DFT results

Crystal  Symmetry  System  lab value  Method  Result
CaSi(OH)6  R3  compare: mixture  -  LDA  volume V calculated within the local density approximation (LDA) 7.61 Å³ per atom; E_f (LDA) -1.978 eV atom⁻¹
AgOCN  P21/m  -  formation enthalpy = -21.2 kcal/mol (cyanate, single crystal)  optB86b-vdW  formation enthalpy -0.3 eV atom⁻¹
Na3O(CN)  R3m  -  -  r2SCAN  theoretical band gap 3.2 eV
CrTiBr6  P-31c  -  -  r2SCAN+rVV10  formation enthalpy -1.3 eV atom⁻¹
LaAc3Fe4O12  Pm  transition: Néel  -  r2SCAN+U fit to orders  mean-field T_N from exchange constants fitted to magnetic orderings 1057 K; Curie–Weiss temperature ΘCW from exchange parameters fitted to magnetic orderings -1115 K; width of the magnon spectrum from mapping the energies of magnetic orders onto a spin model 112 meV; spin-wave velocity (total-energy mapping) 38.9 km s⁻¹
Na3Sc3Zr2Se10  C2/m  -  -  HSE06  theoretical band gap 1.2 eV
CaAl2Si2  P-3m1  compare: elements  -  BEEF-vdW  energy of formation ΔEf at the BEEF-vdW level -0.294 eV atom⁻¹; BEEF-vdW ensemble standard deviation of the formation energy 0.119 eV atom⁻¹
CsGeBr2Cl  Cm  -  -  HSE06  theoretical band gap 1.8 eV